a free-standing (10-10) film of 6 cation layers cut from wurtzite (P63mc) ZnO, 2×1 cell, bare, doped with 1 Ga for Zn and 1 N for O per 34 Å² cell, dopants in the second cation layer | r2SCAN+rVV10 (remark: not checked against measurements) | average effective coordination number (ECN) of gallium atoms 3.9 | average bond length d_avg at the Ga site 1.889 Å | mean Ga Bader charge 1.78 e | mean cation-only coordination number of N 4 | average bond length d_avg at the N site 1.900 Å | mean N Bader charge -1.53 e